Calculated properties

Compound, Symmetry, Theory, Result
Mo2NiRu, P4/mmm, r2SCAN meta-GGA, nearest neighbours (Mo–Mo) 2.68 Å; nearest neighbours (Ni–Ru) 2.68 Å
monoclinic BaBiO₂F, "P2₁/m, #11", r2SCAN meta-GGA, nearest neighbours (Bi–O) 2.05 Å; nearest neighbours (Ba–F) 2.61 Å
EuI2, Pbca, r2SCAN+rVV10, nearest neighbours (Eu–I) 3.24 Å
monoclinic PaPuBr₆, "C2/m, #12", r2SCAN+rVV10, nearest neighbours (Pa–Br) 2.84 Å; nearest neighbours (Pu–Br) 2.93 Å
monoclinic Rb₂Na₂CeSe₄, "C2/m, #12", r2SCAN+rVV10, nearest neighbours (Na–Se) 2.75 Å; nearest neighbours (Ce–Se) 2.89 Å; nearest neighbours (Rb–Se) 3.42 Å
rhombohedral Sc₄Co₂CuZn, "R3̄m, #166", r2SCAN meta-GGA, nearest neighbours (Sc–Cu) 2.75 Å; nearest neighbours (Sc–Co) 2.77 Å; nearest neighbours (Sc–Zn) 2.80 Å
K3Ta2BS11, Cc, r2SCAN+rVV10, nearest neighbours (B–S) 1.81 Å; nearest neighbours (S–S) 2.07 Å; nearest neighbours (Ta–S) 2.21 Å; nearest neighbours (K–S) 3.16 Å
orthorhombic Mn₅PdPt₄, "Pmmm, #47", r2SCAN meta-GGA, nearest neighbours (Mn–Pt) 2.70 Å; nearest neighbours (Mn–Pd) 2.72 Å
Ta15Ru, Pm-3m, r2SCAN meta-GGA, nearest neighbours (Ta–Ru) 2.80 Å; nearest neighbours (Ta–Ta) 2.83 Å
KMg3In2, Immm, r2SCAN meta-GGA, nearest neighbours (Mg–In) 2.90 Å; nearest neighbours (K–K) 3.39 Å
PdAu2Zn, I4/mmm, r2SCAN meta-GGA, nearest neighbours (Pd–Zn) 2.70 Å; nearest neighbours (Pd–Au) 2.77 Å; nearest neighbours (Au–Au) 2.84 Å
monoclinic RbPuBrCl₃, "C2/m, #12", r2SCAN+U, nearest neighbours (Pu–Cl) 2.69 Å; nearest neighbours (Pu–Br) 2.96 Å; nearest neighbours (Rb–Cl) 3.23 Å
triclinic Ni₈Pt₆Al, "P1̄, #2", r2SCAN meta-GGA, nearest neighbours (Pt–Al) 2.55 Å; nearest neighbours (Ni–Ni) 2.56 Å; nearest neighbours (Ni–Pt) 2.56 Å
orthorhombic NbVNi₆, "Pmm2, #25", r2SCAN meta-GGA, nearest neighbours (Ni–Ni) 2.42 Å; nearest neighbours (V–Ni) 2.49 Å; nearest neighbours (Nb–Ni) 2.50 Å
orthorhombic BaSr₃Ca₂, "Cmcm, #63", r2SCAN meta-GGA, nearest neighbours (Ba–Sr) 3.73 Å; nearest neighbours (Sr–Ca) 4.07 Å
monoclinic LaCuMgFeO₆, "Pc, #7", r2SCAN+U, nearest neighbours (Fe–O) 1.81 Å; nearest neighbours (Cu–O) 1.82 Å; nearest neighbours (Mg–O) 2.07 Å; nearest neighbours (La–O) 2.32 Å
trigonal Hf₈Zn₂C₃N₃, "P3̄m1, #164", r2SCAN meta-GGA, nearest neighbours (Hf–C) 2.21 Å; nearest neighbours (Hf–N) 2.25 Å; nearest neighbours (Hf–Zn) 2.90 Å
tetragonal Ba₂MgAg₄Al₃, "P4̄m2, #115", r2SCAN meta-GGA, nearest neighbours (Ag–Al) 2.68 Å; nearest neighbours (Mg–Ag) 2.77 Å; nearest neighbours (Ba–Ag) 3.53 Å
triclinic C₁₅H₁₀F₃N₅O₂, "P1̄, #2", r2SCAN+rVV10, nearest neighbours (C–C) 1.38 Å
trigonal CaGeSeO₆, "P312, #149", r2SCAN meta-GGA, nearest neighbours (Se–O) 1.80 Å; nearest neighbours (Ge–O) 1.89 Å; nearest neighbours (Ca–O) 2.37 Å
orthorhombic Rb₂AgCrS₄, "Fddd, #70", r2SCAN+rVV10, nearest neighbours (Cr–S) 2.15 Å; nearest neighbours (Ag–S) 2.50 Å; nearest neighbours (Rb–S) 3.33 Å
tetragonal Ta₃W₂Rh, "P4/mmm, #123", r2SCAN meta-GGA, nearest neighbours (Ta–W) 2.75 Å; nearest neighbours (Ta–Rh) 2.79 Å
trigonal FeGa₂F₉, "P3̄m1, #164", r2SCAN+U, nearest neighbours (Ga–F) 1.88 Å; nearest neighbours (Fe–F) 1.93 Å
Be(IO3)2, C2/c, r2SCAN+rVV10, nearest neighbours (Be–O) 1.62 Å; nearest neighbours (I–O) 1.81 Å
hexagonal MgCuP, "P6̄2m, #189", r2SCAN meta-GGA, nearest neighbours (Cu–P) 2.41 Å; nearest neighbours (Mg–P) 2.60 Å
K6CaI8, Fm-3m, r2SCAN+rVV10, nearest neighbours (Ca–I) 3.16 Å; nearest neighbours (K–I) 3.48 Å
orthorhombic Ti₃Cr₂Ga₆, "Pmmn, #59", r2SCAN meta-GGA, nearest neighbours (Cr–Ga) 2.54 Å; nearest neighbours (Ga–Ga) 2.54 Å; nearest neighbours (Ti–Ga) 2.60 Å
orthorhombic Y₃SnSe₆, "Cmc2₁, #36", r2SCAN+rVV10, nearest neighbours (Sn–Se) 2.65 Å; nearest neighbours (Y–Se) 2.83 Å
tetragonal SrRhPdSb₂, "P4/nmm, #129", r2SCAN meta-GGA, nearest neighbours (Rh–Sb) 2.62 Å; nearest neighbours (Pd–Sb) 2.71 Å; nearest neighbours (Sr–Pd) 3.47 Å
rhombohedral BaCu₂Sn, "R3̄m, #166", r2SCAN meta-GGA, nearest neighbours (Cu–Sn) 2.63 Å; nearest neighbours (Ba–Cu) 3.18 Å
monoclinic C₂₀H₁₂Cl₂HgN₂, "P2/c, #13", r2SCAN+rVV10, nearest neighbours (H–C) 1.08 Å; nearest neighbours (C–C) 1.21 Å; nearest neighbours (N–C) 1.34 Å; nearest neighbours (Hg–Cl) 2.39 Å
orthorhombic Cs₄Os₂OCl₁₀, "Pbca, #61", r2SCAN+rVV10, nearest neighbours (Os–O) 1.80 Å; nearest neighbours (Os–Cl) 2.36 Å; nearest neighbours (Cs–Cl) 3.43 Å